According to r²SCAN, SiGe (F-43m) with N on 3.7% of the Ge sites (8.7×10²⁰ cm⁻³) (ordered alloy, periodic array of neutral dopants, at the undoped r2SCAN lattice, site symmetry 3m, no spin-orbit coupling) (remark: not checked against measurements; another form is close in energy, and other methods may prefer it) has a ΔE_VBM (doped − undoped, lowest sublevel, maj. spin) of -0.076 eV, a majority-spin spectral weight of the lowest VBM sublevel of 60 %, an energy of the second-lowest majority-spin VBM-derived level relative to the undoped VBM of -0.030 eV and a spectral weight of the 2nd-lowest sublevel of the split VB edge for majority spin of 25 %.
At the LAK on r²SCAN geometries level, β-Ga2O3 (C2/m) with Se on 2.78% of the O sites (1.6×10²¹ cm⁻³) (periodic array of neutral dopants, site beside 3 Ga (1 of them tetrahedral), at the undoped r2SCAN lattice, no spin-orbit coupling) (remark: not checked against measurements) shows a change in energy with doping of the lowest level arising from valence band edge splitting of -0.134 eV, a spectral weight of the lowest VBM-derived level of 59 %, a change in energy with doping of the next-to-lowest level arising from valence band edge splitting of -0.077 eV, a spectral weight of the second-lowest sublevel of the split valence band edge of 11 %, a shift on doping of the third-lowest level into which the valence band edge splits of 0.761 eV and a spectral weight of the third-lowest level into which the valence band edge splits of 16 %.
At the HSE06 on r²SCAN geometries level, the Ia-3 phase of In₂O₃ with silicon incorporated at 3.12% of its indium sites (9.5×10²⁰ dopants per cm³) (uncharged dopants in a regular array, each next to 6 oxygen atoms, r2SCAN lattice as before doping, point symmetry -3 at the dopant, SOC ignored) (remark: not checked against measurements; another form is close in energy, and other methods may prefer it) shows a change in energy with doping of the lowest level arising from valence band edge splitting of -0.301 eV, a spectral weight of the lowest VBM-derived level of 7 %, a change in energy with doping of the next-to-lowest level arising from valence band edge splitting of 0.032 eV and a spectral weight of the second-lowest sublevel of the split valence band edge of 82 %.
According to LAK on r²SCAN geometries, Si3Ge (P-4m2) with N on 6.25% of the Ge sites (7.5×10²⁰ cm⁻³) (ordered alloy, periodic array of neutral dopants, at the undoped r2SCAN lattice, site symmetry m, no spin-orbit coupling) (remark: not checked against measurements; another form is close in energy, and other methods may prefer it) has a ΔE on doping, lowest split VBM level (minority spin) of -0.135 eV, a VBM spectral weight in the lowest of its split levels (minority spin) of 10 %, a ΔE_VBM (doped − undoped, 2nd-lowest sublevel, minority spin) of -0.087 eV, a share of the valence-band-edge spectral weight in its second-lowest split component (minority spin) of 45 %, a shift on doping of the third-lowest level into which the valence band edge splits (minority spin) of 0.004 eV and a spectral weight of the third-lowest level into which the valence band edge splits (minority spin) of 33 %.